Computed values

formula  symmetry  case  functional  result
La6SnBi  P4/mmm  neutral Sn-on-Bi antisite (SnBi), 32-atom supercell, referenced to the pure elements  PBEsol  defect formation energy 0.1 eV
Ba2SeTe  P4/mmm  -  HSE06  unit-cell parameter a 4.847 Å; c lattice constant 6.858 Å; crystallographic density Dx 4.960 g/cm3; mean nearest-neighbor separation 3.427 Å; minimum interatomic distance 3.427 Å
K2LiInAs2  Cmce  (110) surface, 9.9 Å film  HSE12s  computed energy band gap 1.3 eV
Ta2Se  -  neutral Ta vacancy (VTa) (13-fold site) in a sheet, 54-atom supercell  HSE06  electronic density of states near the Fermi level (within about 0.4 eV) 0.421 states/eV per atom